ωB97M-V/SMD//B3LYP-D4 run on intermediate in the aqueous cleavage of the Si-Br bond of Si(SiH3)3-Br (a cluster model of silicon after a halogen's etch) by acid hydrolysis with H3O⁺, 3 further explicit waters, etchant at 1 mol/L, associative path; at this point: adduct finished: Si-Br Wiberg bond order (bond to the leaving group) = 0.37, intrinsic atomic orbital charge on the central Si = 0.28 e, intrinsic atomic orbital charge on the leaving Br = -0.62 e, Si-O Wiberg bond order (new bond) = 0.38